Simulation summary

Crystal  Symmetry  Functional  Remark  Result
rhombohedral RbFeO3  R-3m  MACE-MPA-0 (machine-learned potential)  -  C44 9.95 GPa; Γ-point frequency of the computational cell's topmost phonon branch 461.0 1/cm; νH 0.319; isotropic aggregate VP 4.390 km s⁻¹; transverse sound velocity vt of the polycrystalline aggregate 2.265 km s⁻¹; Debye temperature (elastic) 294.7 K
tetragonal BaAl2PtSi  I4mm  PET-OMAD-S (machine-learned potential)  -  C44 48.30 GPa; νH 0.283; isotropic aggregate VP 4.427 km s⁻¹; transverse sound velocity vt of the polycrystalline aggregate 2.437 km s⁻¹; Debye temperature (elastic) 294.8 K
trigonal MgHgTe2  P3m1  PET-MAD-S 1.6 (machine-learned potential)  -  C44 11.65 GPa; νH 0.335; isotropic aggregate VP 3.122 km s⁻¹; transverse sound velocity vt of the polycrystalline aggregate 1.555 km s⁻¹; Debye temperature (elastic) 159.3 K
rhombohedral Cd3HgSeTe3  R3m  Stillinger-Weber (force field)  -  C44 18.26 GPa; νH 0.305; isotropic aggregate VP 3.347 km s⁻¹; transverse sound velocity vt of the polycrystalline aggregate 1.774 km s⁻¹; Debye temperature (elastic) 185.3 K
Sc3Rh2In3  P-62m  PET-OMAD-S (machine-learned potential)  -  C44 59.67 GPa; νH 0.279; isotropic aggregate VP 4.719 km s⁻¹; transverse sound velocity vt of the polycrystalline aggregate 2.611 km s⁻¹; Debye temperature (elastic) 323.5 K
Ca4ZnSe5  I-4m2  SevenNet-l3i5 (machine-learned potential)  -  C44 10.18 GPa; νH 0.402; isotropic aggregate VP 3.915 km s⁻¹; transverse sound velocity vt of the polycrystalline aggregate 1.585 km s⁻¹; Debye temperature (elastic) 166.6 K
rhombohedral Cd3Hg2SeTe4  R3m  PBEsol  -  C44 12.08 GPa; νH 0.354; isotropic aggregate VP 3.039 km s⁻¹; transverse sound velocity vt of the polycrystalline aggregate 1.446 km s⁻¹; Debye temperature (elastic) 150.8 K
SrCuCl4  I4/mcm  HSE06  not the ground state  C44 7.84 GPa; max. atomic spin moment ms 0.651 Bohr magnetons; νH 0.341; isotropic aggregate VP 4.055 km s⁻¹; transverse sound velocity vt of the polycrystalline aggregate 1.991 km s⁻¹; Debye temperature (elastic) 226.6 K
hexagonal Li2AgAs  P63/mmc  PET-OMat-S (machine-learned potential)  -  C44 16.83 GPa; νH 0.276; isotropic aggregate VP 4.058 km s⁻¹; transverse sound velocity vt of the polycrystalline aggregate 2.258 km s⁻¹; Debye temperature (elastic) 289.5 K
trigonal Zn6S3Se2Te  P3m1  MACE-MPA-0 (machine-learned potential)  -  C44 21.00 GPa; νH 0.309; isotropic aggregate VP 4.382 km s⁻¹; transverse sound velocity vt of the polycrystalline aggregate 2.305 km s⁻¹; Debye temperature (elastic) 270.4 K
rhombohedral Ni3Zn3Si  R-3m  PBEsol  -  C44 46.20 GPa; νH 0.356; isotropic aggregate VP 5.425 km s⁻¹; transverse sound velocity vt of the polycrystalline aggregate 2.564 km s⁻¹; Debye temperature (elastic) 370.3 K
Sr3STe2  I4/mmm  PET-MAD-S 1.6 (machine-learned potential)  -  C44 18.24 GPa; νH 0.234; isotropic aggregate VP 4.013 km s⁻¹; transverse sound velocity vt of the polycrystalline aggregate 2.366 km s⁻¹; Debye temperature (elastic) 240.5 K